First-principles data

Crystal, Space group, Case, Method, Remark, Result
Y2SbSe, R-3m, -, DFT (r2SCAN), -, volumetric mass density 5.85 g/cm3; cohesive energy (E_coh) 5.04 eV atom⁻¹; density of states at the Fermi energy 0.372 per eV per atom
ScBi3S6, R-3, -, phonons at Γ and the response to a field (r2SCAN), -, ε_static as supplied to AMSET 32.9; effective energy of the polar optical phonons 30 meV
BeCs2O2, P2_1/c, -, r2SCAN+rVV10, -, calculated E_gap 3.53 eV
Ni4Li3SbO8, C2/m, -, Boltzmann equation in r2SCAN+U, -, mean relative phonon linewidth at room temperature (r2SCAN+U) 7.6 %
RbBaMnO4, Pnma, -, r2SCAN+U, the magnetic order is undecided, magnetic moment per atom 0.29 Bohr magnetons per atom
Mo3V, Fm-3m, (111) facet, DFT (r2SCAN), -, vacuum work function 3.94 eV
GaHf4N2, P6_3/mmc, -, DFT (r2SCAN), -, formation enthalpy -1.29 eV atom⁻¹
TaMgLaCaO6, Pc, (010) facet, DFT (r2SCAN), -, surface energy per unit area 1.35 J m⁻²